Computed values

Q: What does DFT (LDA) give for TaPd2P2 (P-3m1, No. 164)?
A: The electronic DOS in a window of about ±0.2 eV centered on the Fermi energy is 0.498 states/eV per atom.

Task: estimate the DFT (r2SCAN) result for YScNi4Ga2 (P-6m2, No. 187).
Answer: electronic DOS in a window of about ±0.2 eV centered on the Fermi energy 0.613 states/eV per atom

Q: What does DFT (LDA) give for TaCuNi (P63/mmc, No. 194) (keeping the TaIrNi lattice)?
A: The electronic DOS in a window of about ±0.2 eV centered on the Fermi energy is 0.726 states/eV per atom and the maximum atom-resolved spin moment is 0.000 Bohr magnetons.

Q: What does DFT (PBEsol) give for Ca2CuO3 (Immm, No. 71)?
A: The electronic DOS in a window of about ±0.2 eV centered on the Fermi energy is 0.116 states/eV per atom.